Calculated properties

A surface Zn atom (bonded to 3 O, and to F of the adsorbate; 1.6 Å below the adsorbate-free surface's top heavy atom) beside reacted NF3 (split into NO (with O from the slab, on O), F (on In and Zn) and 2 × F (on Ga)) on bare amorphous InGaZnO4 (coverage 0.86 per nm²) was studied in r2SCAN ΔSCF on r2SCAN+rVV10 geometries (remark: its lab check passed, but had no case like this; one small patch, and a learned potential made the glass; its calibration, in a metal, may not carry over; other products may be lower), where its zinc 2p3/2 ionisation energy referred to the adsorbate-free surface's vacuum level after calibration against a single measured line equals 1028.11 eV.